At the DFT (r2SCAN) level, Cu replacing Ag in monoclinic AgRhTe$_{4}$ [P2/m, #10] (1-in-4 replacement) shows an average DOS within approximately ±0.4 eV of the Fermi level of 0.329 states/eV per atom. At the OFR2 level, monoclinic Ni$_{5}$Zn$_{7}$Zr [C2, #5] shows an average DOS within approximately ±0.4 eV of the Fermi level of 0.571 states/eV per atom.